Computed values

- Ti3TaRu4 (P4/mmm), (110) surface, 4.3 Å film: r²SCAN average nearest-neighbor distance 2.514 Å, slab thickness between the outermost nuclei 2.165 Å, smallest interatomic separation 2.488 Å
- FeAu4 (I4/mmm): PET-OMat-S (machine-learned potential) formation energy from the elements 0.0 eV per atom